DFT results

crystal & symmetry & system & experiment & theory & remark & work function φ [eV] \\
\hline
NbV2C2 & R-3m & (11-20) surface, 10.5 Å film & - & DFT (PBEsol) & - & 3.74 \\
A15 Cr(001) surface & - & 12.9 Å film & Cr (α, bcc, Im-3m): work function 4.5 eV & HSE06 hybrid DFT & - & 5.01 \\
intermetallic HfFeRhAl(110) surface & F4̄3m & 8.6 Å film & - & r2SCAN meta-GGA & doubtful & 4.33 \\
MoSiC₂(112̄0) surface & R3m & 9.3 Å film & - & DFT (PBEsol) & - & 4.68 \\
intermetallic Pt₃Ni₇(110) surface & Pmm2 & 4.2 Å film & - & HISS & doubtful: the cells may be in different spin or electronic states, so their differences needn't come from the stated change & 4.76 \\
hafnium iron platinum antimonide (Hf₂FePtSb₂) & I4̄2d & (110) face, 8.8 Å film & - & DFT (PBEsol) & - & 4.14 \\
neptunium oxide (NpO₂) & Fm3̄m & (110) face, 5.6 Å film & - & DFT (PBEsol) & doubtful & 2.87 \\
hafnium iridium germanide (HfIrGe) & Pnma & (100) face, 12.9 Å film & - & DFT-LDA & - & 3.69 \\
lutetium copper silicide (LuCuSi) & P6₃/mmc & (112̄0) face, 6.1 Å film & - & DFT (PBEsol) & - & 4.38 \\
WO₂F₂ & - & point defect Nb_W in a sheet, 25% Nb & - & optPBE-vdW & - & 9.01 \\
SnTiSSe₃ & Pm & nanosheet, 1 layer & - & r2SCAN meta-GGA & - & 5.99 \\
RhAgTe4 & P2/m & (100) surface, 20.5 Å film & - & DFT (PBEsol) & - & 5.00 \\